Computed values

monoclinic hafnia, W interstitial, overall spin moment 1 μB when the defect charge is -1, 0 μB when it is -2
functional: HSE06
total mass-weighted distortion ΔQ (-1/-2): 5.84 amu^½ Å
maximum displacement of any atom between the q = -1 and q = -2 geometries: 0.33 Å